Calculated properties

With HSE06 (partly with r2SCAN force constants) + T-matrix and Boltzmann transport, we obtain for the point defect F_C in 4H-CSi (P63mc) (4H phase, 1×10²⁰ cm⁻³ defects on C h sites, charge state +3, without free-carrier scattering, orientationally averaged) (remark: the same calculation in r2SCAN missed its lab check on dopants that give free carriers; the defect's scattering is probably a little low; rough, as a distortion around the defect is nearly unstable) a loss of lattice thermal conductivity (LTC) at 300 K of 59 % and an extra thermal resistivity at T = 300 K of 3.1 m K/kW.